Crystal, Case, Functional, Remark, Fermi contact coupling A_iso of ¹⁷O [MHz], Principal value of A(¹⁷O) with the smallest magnitude [MHz], ¹⁷O HFC tensor principal value of intermediate magnitude [MHz], Largest-magnitude ¹⁷O A-tensor principal component [MHz]
amorphous InGaZnO4, "O atom (neighbours Zn at 2.05 Å (which has 4 O), In at 2.14 Å (5 O), In at 2.17 Å (6 O), In at 2.43 Å (5 O); 2.58 Å from the defect) at an O vacancy (charge +1; the missing O was bonded to 1 In, 1 Ga and 1 Zn; nearest metals In at 1.9 Å, Zn at 2.1 Å, Ga at 2.3 Å, In at 3.0 Å and In at 3.4 Å)", LAK on r2SCAN geometries, not checked against measurements; a learned potential made the glass; it may ionize in a larger cell; this form is never the stable one in HSE06, -56.3, -46.7, -47.4, -75.0